Calculated properties

r²SCAN ΔSCF on r²SCAN+rVV10 geometries gives a surface Al atom (bonded to 6 O; 1.2 Å below the surface's top heavy atom; one of 7 alike) of hydroxylated alpha-phase Al$_{2}$O$_{3}$ (0001) with 15.3 × 10¹⁴ bridging OH groups per cm² a binding energy offset of the aluminum 2p3/2 photoemission peak from the substrate's own peak of 0.28 eV, an initial-state part of BE(Al 2p3/2) − BE(substrate Al 2p3/2) of 0.07 eV and a relaxation contribution to the Al 2p3/2 chemical shift with respect to the substrate peak of 0.21 eV.